| Compound | Space group | Case | Theory | Remark | Principal ¹⁴N hyperfine value (smallest in size) [MHz] | Principal ¹⁴N hyperfine value (middle in size) [MHz] | Principal ¹⁴N hyperfine value (largest in size) [MHz] | Core-polarization part of the isotropic ¹⁴N hyperfine coupling [MHz] |
|---|---|---|---|---|---|---|---|---|
| GaInO4Zn | P2/m | fluorine at the oxygen position complexed with nitrogen at the oxygen position, Ga and Zn ordered in rows, charge +1, spin 1/2, on the O site with 2 Ga and 2 Zn at a mean 2.03 Å and the O site with 3 In and 1 Zn at a mean 2.12 Å, about Cs symmetry, nucleus: N with 2 Ga at 1.92 Å and 1 Zn at 1.95 Å, part of the defect and with the most spin | HSE06 | - | -8.02 | -8.04 | 111 | -40.5 |
| diamond cubic Si | - | substitutional carbon complexed with substitutional nitrogen, charge 0, spin 1/2, about C3v symmetry, nucleus: N with 3 Si at 1.83 Å, part of the defect, 3.56 Å from the atom with the most spin | HSE06 | sensitive to the k-mesh; rough, as it's sensitive to the k-mesh | 4.12 | 4.12 | 4.67 | 0.00 |
| beta-Si3N4 | P63/m | vacancy of Si next to interstitial O, charge -3, spin 1/2, about Cs symmetry, nucleus: N with 2 Si at 1.61 to 1.62 Å, 3.65 Å from the atom with the most spin | HSE06 | - | 4.81 | 4.83 | 7.51 | -0.71 |
| wurtzite AlN | P63mc | interstitial N, charge -2, spin 1/2, about Cs symmetry, nucleus: N with 4 Al at 1.82 to 1.97 Å, 2.46 Å from the atom with the most spin | HSE06 | this charge is never the stable one | 13.7 | 13.8 | 22.6 | -2.65 |